Calculated properties

At the DFT-r2SCAN level, antimony dissolved at low concentration in Co<sub>8</sub>Mn<sub>3</sub>Si<sub>5</sub> [Pm-3m, #221] shows a heat of solution of Sb on Si's site of 0.73 eV, a heat of solution of Sb on Si's site at saturation of 0.92 eV and a change of volume by one atom of Sb on Si's site of 9.7 Å³.